Simulation summary

Compound; Symmetry; Case; Functional; Remark; Equilibrium activation energy for diffusion by the Ti vacancy mechanism, relative to its most stable site (Ti-rich limit) [eV]; Equilibrium activation energy Q for diffusion via Ti vacancies in the B-rich limit, measured from its lowest-energy site [eV]
titanium diboride (TiB2); P6/mmm, no. 191; Ca solute, rich limits set by the pure elements or spontaneous vacancies, ignoring other compounds; r2SCAN; "this method missed its lab check; may not be converged with the cell's size; this route is in doubt"; 11.31; 7.94